{"formula": "hydroxylated monoclinic HfO2(-111) surface (2.3 terminal OH/nm², 2.3 bridging OH/nm²)", "case": "surface O atom (bonded to H and 2 Hf, and to W of the adsorbate; donating an H bond to O; 0.5 Å below the adsorbate-free surface's top heavy atom) beside the adsorbed product of the step W(CO)6 → W(CO)5* + CO, θ = 0.76 nm⁻²", "xc": "r2SCAN ΔSCF on r2SCAN+rVV10 geometries", "remark": "its lab check passed, but had no case like this; the product may have lower forms", "O 1s binding energy (referenced to the vacuum level of the adsorbate-free surface, calibrated to one measured line) [eV]": 536.62, "O 1s BE shift from the substrate signal [eV]": 1.42, "initial-state contribution to the substrate-referenced oxygen 1s binding-energy shift [eV]": 0.96, "final-state contribution to the O 1s core-level shift relative to the substrate peak [eV]": 0.46}
{"formula": "bare α-Al2O3 (0001) substrate", "case": "surface O atom (bonded to 3 Al, and to W of the adsorbate; 0.2 Å below the adsorbate-free surface's top heavy atom; one of 2 alike) beside the adsorbed product of the step WF5* → WF4* + F* (earlier: WF6 dissociates at its bond to F), θ = 0.73 nm⁻²", "xc": "PBEsol ΔSCF on r2SCAN+rVV10 geometries", "remark": "its lab check passed, but had no case like this; the product may have lower forms", "O 1s binding energy (referenced to the vacuum level of the adsorbate-free surface, calibrated to one measured line) [eV]": 537.13, "O 1s BE shift from the substrate signal [eV]": 1.66}
{"formula": "hydroxylated hexagonal La2O3(0001), with 10.0 OH per nm²", "case": "surface O atom (bonded to H and 2 La, and to Zr of the adsorbate; 0.1 Å above the adsorbate-free surface's top heavy atom) beside the adsorbed product of the step O-H* + Zr(NMe2)4 → O-Zr(NMe2)3* + HNMe2, coverage 0.83 per nm²", "xc": "HSE06 ΔSCF on r2SCAN+rVV10 geometries", "remark": "its lab check passed, but had no case like this; one of several forms of this termination; the surface is metastable, as it has a lower form; the product may have lower forms; a little less sure, as it converged slowly", "O 1s binding energy (referenced to the vacuum level of the adsorbate-free surface, calibrated to one measured line) [eV]": 534.73}
{"formula": "bare Ta(110)", "case": "O atom (in CH2O; bonded to C, and to 2 Ta of the surface) of the adsorbed product of the step OMe* → H2C=O* + H* (earlier: OMe is adsorbed alone), coverage 0.81 per nm²", "xc": "r2SCAN ΔSCF on r2SCAN+rVV10 geometries", "remark": "the product may have lower forms", "O 1s BE (vs. E_F, one-point calibration to experiment) [eV]": 531.48}
{"formula": "Si(100)-(2×1), with one OH and one H on each dimer, and every OH on the same side of the row", "case": "O atom (bonded to 2 Si of the surface) of reacted SOCl2 (split into Cl2S (with no bond to the surface) and O (on Si)), coverage 0.85 per nm²", "xc": "r2SCAN ΔSCF on r2SCAN+rVV10 geometries", "remark": "its lab check passed, but had no case like this; the surface is metastable, as it has a lower form; other products may be lower", "O 1s binding energy (referenced to the vacuum level of the adsorbate-free surface, calibrated to one measured line) [eV]": 535.70}
{"formula": "amorphous SiO2 with 4.1 OH per nm²", "case": "surface O atom (bonded to Si, and to Ge of the adsorbate; 0.3 Å below the adsorbate-free surface's top heavy atom; one of 2 alike) beside the adsorbed product of the step O-H* + O-GeH3* → (O)2GeH2* + H2 (earlier: Ge2H6 binds at O-H and loses GeH3 as GeH4; GeH3 = germyl), coverage 0.69 per nm²", "xc": "HSE06 ΔSCF on r2SCAN+rVV10 geometries", "remark": "its lab check passed, but had no case like this; one small patch, and a learned potential made the glass; the surface is metastable, as it has a lower form; the product may have lower forms", "O 1s binding energy (referenced to the vacuum level of the adsorbate-free surface, calibrated to one measured line) [eV]": 537.79, "O 1s BE shift from the substrate signal [eV]": -0.38}
{"formula": "hydroxylated β-Ga2O3(010), with 5.8 terminal OH and 5.8 bridging OH per nm²", "case": "surface O atom (bonded to H, and to Sn of the adsorbate; accepting an H bond from O; 0.5 Å above the adsorbate-free surface's top heavy atom) beside the adsorbed product of the step O-Sn(NMe2)3* + H2O → O-Sn(NMe2)2(OH)* + HNMe2 (earlier: Sn(NMe2)4 binds at O-H and loses NMe2 as HNMe2), coverage 0.73 per nm²", "xc": "r2SCAN ΔSCF on r2SCAN+rVV10 geometries", "remark": "its lab check passed, but had no case like this; the product may have lower forms", "O 1s binding energy (referenced to the vacuum level of the adsorbate-free surface, calibrated to one measured line) [eV]": 536.65, "O 1s BE shift from the substrate signal [eV]": 0.91, "initial-state contribution to the substrate-referenced oxygen 1s binding-energy shift [eV]": -0.07, "final-state contribution to the O 1s core-level shift relative to the substrate peak [eV]": 0.98}
{"formula": "GaN(10-10), with one OH on each top Ga and one H on each top N", "case": "surface O atom (bonded to H, and to Si of the adsorbate; accepting an H bond from N, donating an H bond to O; 0.9 Å above the adsorbate-free surface's top heavy atom) beside reacted SiMe3Cl (split into C3H10OSi (with OH from the slab, with no bond to the surface) and Cl (on Ga)), coverage 1.01 per nm²", "xc": "PBEsol ΔSCF on r2SCAN+rVV10 geometries", "remark": "its lab check passed, but had no case like this; other products may be lower", "O 1s binding energy (referenced to the vacuum level of the adsorbate-free surface, calibrated to one measured line) [eV]": 536.12}
{"formula": "clean (110)-oriented GaAs surface", "case": "O atom (bonded to C and Al, and to Ga of the surface) of intact adsorbed AlMe2(OiPr), θ = 0.74 nm⁻²", "xc": "HSE06 ΔSCF on r2SCAN+rVV10 geometries", "remark": "its lab check passed, but had no case like this", "O 1s binding energy (referenced to the vacuum level of the adsorbate-free surface, calibrated to one measured line) [eV]": 536.55}
{"formula": "anatase TiO2(001) hydroxylated to 4.7 terminal OH groups/nm²", "case": "surface O atom (bonded to H and Ti, and to Zr of the adsorbate; 0.3 Å above the adsorbate-free surface's top heavy atom) beside the adsorbed product of the step O-H* + ZrCl4 → O-ZrCl3* + HCl, θ = 0.78 nm⁻²", "xc": "r2SCAN ΔSCF on r2SCAN+rVV10 geometries", "remark": "its lab check passed, but had no case like this; the real surface's full reconstruction is left out; the product may have lower forms", "O 1s binding energy (referenced to the vacuum level of the adsorbate-free surface, calibrated to one measured line) [eV]": 537.55, "O 1s BE shift from the substrate signal [eV]": 1.90, "initial-state contribution to the substrate-referenced oxygen 1s binding-energy shift [eV]": 0.54, "final-state contribution to the O 1s core-level shift relative to the substrate peak [eV]": 1.36}
{"formula": "Ti3AlC(001)/a-HfO2/Ti3AlC(001) stack", "case": "O atom (bonded to 1 Ti at 1.98 Å and 2 Hf at 2.02 to 2.06 Å; 4.1 Å from the defect's centre; 2.0 Å into the amorphous HfO2 from the electrode's outer plane) at O on C's site (2.0 Å into the electrode from the electrode's outer plane) in a stack", "xc": "r2SCAN ΔSCF", "remark": "atoms' shifts narrowly missed their lab check; one small model of the interface; the stack's own moments are left out; the oxide's binding energies are probably too high", "Fermi-level-referenced O 1s binding energy (calibrated with one measured line) [eV]": 530.94}
{"formula": "AlN(0001) with 75% OH and 25% H2O on the top-layer Al sites", "case": "surface O atom (bonded to H and Al, and to Al of the adsorbate; level with the adsorbate-free surface's top heavy atom; one of 3 alike) beside intact adsorbed AlCl3, θ = 1.00 nm⁻²", "xc": "r2SCAN ΔSCF on r2SCAN+rVV10 geometries", "remark": "its lab check passed, but had no case like this; the slab has an unscreened polarization field; the surface is metastable, as it has a lower form; the slab's own field lowers the top's lines by roughly 0.55 eV against the substrate's; a bond of the surface opens", "O 1s binding energy (referenced to the vacuum level of the adsorbate-free surface, calibrated to one measured line) [eV]": 536.94}